Compound & Case & Method & Remark & Electronic energy of the doublet relative to the quartet [eV] \\
\hline
gaseous MoCl3(OEt)⁻ & quartet, anion of: trichloro(ethoxo)molybdenum & ωB97M-V//ωB97X-D3(BJ) & the doublet is spin-contaminated, so the true gap may differ much & 0.50 \\